Calculated properties

formula; theory; remark; ZPE-uncorrected reaction energy (electronic energies only) [eV]; ΔG_rxn (200 °C, each gas at 1 bar) [eV]; ΔG_rxn (300 °C, each gas at 1 bar) [eV]; ΔG_rxn (400 °C, each gas at 1 bar) [eV]
overall ALD reaction MoO2F2(g) + 3 H2(g) → Mo(s) + 2 H2O(g) + 2 HF(g); r2SCAN+rVV10//rev-vdW-DF2; this method missed its lab check, putting depositions too far uphill; 0.23; 0.57; 0.53; 0.51